LDA run on hexagonal InZrMgC (P-6m2, no. 187), B replacing C, 1/8 substitution (remark: doubtful: the cell isn't fully relaxed) finished: substitution energy = 0.83 eV